Calculated properties

| Compound | Symmetry | Method | Result |
|---|---|---|---|
| orthorhombic BaSeF | Cmce, #64 | HSE06 hybrid DFT | theoretical direct band gap 2.63 eV |
| TiVIr3Zn | P4/nmm | r2SCAN meta-GGA | ΔEf -0.69 eV/atom |